First-principles data

With r²SCAN, we obtain for the (010) surface of Mg2Pt4Si3 (Cmce) a surface energy per unit area of 1.19 J/m^2. With r²SCAN, we obtain for the (10-11) facet of Fe3Nb4 (P6/mmm) a surface energy per unit area of 2.67 J/m^2. With r²SCAN, we obtain for the (101) surface of chalcopyrite NaPN2 (I-42d) a surface energy per unit area of 1.82 J/m^2. With r2SCAN+rVV10, we obtain for the (100) surface of LaNiAs2 (P4/nmm) (no spin) a surface energy per unit area of 1.17 J/m^2. With r2SCAN+U, we obtain for the (10-1) surface of AgMnF6 (P-1) a surface energy per unit area of 0.29 J/m^2. With r2SCAN+rVV10, we obtain for the (102) facet of BrClRa (Pnma) a surface energy per unit area of 0.36 J/m^2. With r²SCAN, we obtain for the (201) facet of CaLu2O4 (Pnma) (remark: may be polar) a surface energy per unit area of 1.38 J/m^2. With r²SCAN, we obtain for the (321) facet of La12Ni6Pb (Im-3) (no spin) a surface energy per unit area of 0.86 J/m^2. With r²SCAN, we obtain for the (100) facet of Cu3Ti-type Cu3Sn a surface energy per unit area of 1.00 J/m^2. Calculations on the (301) surface of LiHgAsO4 (I-4) with r²SCAN yield a surface energy per unit area of 0.40 J/m^2. With r²SCAN, we obtain for the (100) facet of Co7Fe (Im-3m) a surface energy per unit area of 2.72 J/m^2. Calculations on the (010) facet of Cu2GeS3TeZn (Cm) with r²SCAN yield a surface energy per unit area of 0.50 J/m^2. With r²SCAN, we obtain for the (01-15) surface of Hf3ZrC2 (R-3m) a surface energy per unit area of 2.07 J/m^2. With r²SCAN, we obtain for the (100) facet of SnTi4 (P21/m) a surface energy per unit area of 1.60 J/m^2. With r²SCAN, we obtain for the (100) facet of Hg2S3Zn (Cmc21) a surface energy per unit area of 0.23 J/m^2. With r²SCAN, we obtain for the (001) facet of La3NSi (Pnma) (remark: perhaps lowered by a distortion) a surface energy per unit area of 0.74 J/m^2. Calculations on the (101) facet of CaNdNiO4 (I4mm) with r²SCAN yield a surface energy per unit area of 1.20 J/m^2. With r²SCAN, we obtain for the (001) surface of Ca(N3)2 (Fddd) a surface energy per unit area of 0.33 J/m^2. Calculations on the (42-3) facet of FeS8Ti4 (C2/m) with r²SCAN yield a surface energy per unit area of 0.42 J/m^2. Calculations on the (100) facet of AgSSb (Pnma) with r2SCAN+rVV10 yield a surface energy per unit area of 0.40 J/m^2. Calculations on the (107) facet of B10F12 (I41/a) with r2SCAN+rVV10 yield a surface energy per unit area of 0.16 J/m^2. Calculations on the (110) surface of MgGeAs2 (I-42d) with r2SCAN+rVV10 yield a surface energy per unit area of 0.79 J/m^2. With r2SCAN+rVV10, we obtain for the (111) facet of C22F14 (C2/m) a surface energy per unit area of 0.11 J/m^2. With r²SCAN, we obtain for the (017) facet of Ba2CdTe3 (Pnma) a surface energy per unit area of 0.41 J/m^2. Calculations on the (010) surface of Ag2HgSnSe2S2 (C2) with r2SCAN+rVV10 (remark: may be polar) yield a surface energy per unit area of 0.45 J/m^2. Calculations on the (01-11) surface of MgZr2H6 (P-3m1) with r²SCAN yield a surface energy per unit area of 1.05 J/m^2. With r²SCAN, we obtain for the (21-30) facet of Ge7Pd12Y2 (P-3) a surface energy per unit area of 1.33 J/m^2. Calculations on the (20-1) surface of V5Te4 (C2/m) with r²SCAN yield a surface energy per unit area of 0.24 J/m^2. Calculations on the (101) facet of Al2CoMn (I4/mmm) with r²SCAN yield a surface energy per unit area of 1.86 J/m^2. Calculations on the (110) surface of Ti3CO (C2/c) with r²SCAN yield a surface energy per unit area of 1.83 J/m^2. With r²SCAN, we obtain for the (40-1) facet of STeZn2 (Cm) (remark: may be polar) a surface energy per unit area of 0.45 J/m^2. Calculations on the (11-2) facet of As3Li5Ti (C2/c) with r²SCAN yield a surface energy per unit area of 0.55 J/m^2.